Computed values

Within r2SCAN+rVV10, α-B₆O(011̄2)/TiO₂(112) [I4₁/amd] is found to have an interfacial work of separation of 2.37 J m⁻², a shortest interatomic distance across the interface of 1.41 Å and an interface dipole (ID) of 0.76 eV.